Crystal & Space group & Functional & Remark & Bulk modulus [GPa] \\
\hline
Ti5Mo3 & Cmmm & PBEsol & - & 161 \\
Mg$_6$S$_5$Se & C2/m & PBEsol & - & 75 \\
Ba$_3$VSe$_5$ & I4/mcm & MACE-MPA-0+D3(BJ) (machine-learned potential) & - & 39 \\
MgZrAuAg & F-43m & PET-OMat-S (machine-learned potential) & - & 98 \\
In$_2$BiSbS$_4$ & P2/m & LDA & - & 51 \\
ZnGePAs & Cc & PET-OMAD-S+D3(BJ) (machine-learned potential) & - & 79 \\
Au$_2$PdZn & P4/mmm & PBEsol & - & 168 \\
CdInPSe & R3m & GAM & - & 46 \\
Cu$_3$Au$_3$Ga$_2$ & Fmmm & PBEsol & - & 151 \\
Ni$_3$CuAl$_4$ & P4/mmm & SevenNet-0 (machine-learned potential) & - & 140 \\
CsLi$_2$As & R-3m & PBEsol+D3(BJ) & - & 24 \\
BaAg$_2$ & P6/mmm & PBEsol & - & 39 \\
Hf4AuC2P & P-6m2 & PBEsol & - & 183 \\
Hf$_5$ZrGa$_3$N$_3$ & Cm & PET-OMAD-S (machine-learned potential) & - & 147 \\
In$_3$GaN$_2$As$_2$ & Cm & PBEsol & - & 88 \\
Si$_4$GeSn$_3$ & R3m & HSE06 & - & 62 \\
SrMgAg$_2$Si$_2$ & P-3m1 & HSEsol & - & 69 \\
Ga$_2$BNSb$_2$ & Imm2 & PET-MAD-S 1.6 (machine-learned potential) & doubtful: the cell is unstable against strain in DFT & 73 \\
FeRuCuAl$_3$ & I4/mmm & PBEsol & - & 175 \\
Au$_5$Se & P-62m & MACE-MPA-0 (machine-learned potential) & - & 117 \\
Ti8Mo2NiPd & I4/mmm & EAM (force field) & doubtful: the cell is unstable against strain in DFT & 138 \\
LuOs$_2$Al$_2$B & P4/mmm & HSE06 & - & 176 \\
Ti$_2$CrH$_2$ & I4/mmm & SevenNet-l3i5 (machine-learned potential) & - & 138 \\
InGa$_2$PBi$_2$ & P3m1 & PBEsol & - & 45 \\